Calculated properties

| crystal | system | functional | remark | shortest Fe-N distance to the leaving ligand in the reactant [Å] | longest Fe-N distance to the leaving ligand in the reactant [Å] | total Wiberg-Mayer bond order to the leaving ligand | Bader charge on the leaving ligand in the reactant [e] | electronic dissociation energy to unrelaxed fragments [kJ/mol] |
|---|---|---|---|---|---|---|---|---|
| gas-phase reaction Fe(iPr-amd)3 → Fe(iPr-amd)2 + iPr-amd | iPr-amd: N,N'-diisopropylacetamidinato | PBE0-D3(BJ) | a ground state's spin is unsure | 2.110 | 2.130 | 0.66 | -0.61 | 305 |
| gas-phase reaction Fe(Me-amd)3 → Fe(Me-amd)2 + Me-amd | Me-amd: N,N'-dimethylacetamidinato | PBE0-D3(BJ) | a ground state's spin is unsure | 2.086 | 2.092 | 0.67 | -0.60 | 283 |